Calculated properties

* KInS2(11-20) slab (R-3m, No. 166), 5.9 Å thick layer: r2SCAN electron affinity 2.60 eV
* ordered W0.5Mo0.5S2, neutral W_Mo center in a sheet, 36-atom simulation cell: PBE electron affinity 4.13 eV
* ordered AlP0.2As0.8(100) slab (I-4, No. 82), 4.5 Å thick layer: PBEsol electron affinity 4.89 eV
* BiSbSeTe2 (R3m, No. 160), sheet, 2-layer: r2SCAN+rVV10 (remark: doubtful) electron affinity 4.07 eV
* antifluorite Na2O(111) slab, 9.6 Å thick layer: PBE electron affinity 1.03 eV
* CaC2-I(110) slab (I4/mmm, No. 139), 10.8 Å thick layer: r2SCAN electron affinity 3.34 eV
* TiO2(B) (C2/m, No. 12), (001) facet, 12.5 Å thick layer: LDA electron affinity 4.83 eV; vs experiment: TiO2 (rutile, P42/mnm): electron affinity = 3.9 eV (approximate)
* LiGe2N3(110) slab (Cmc2_1, No. 36), 9.6 Å thick layer: r2SCAN electron affinity 2.99 eV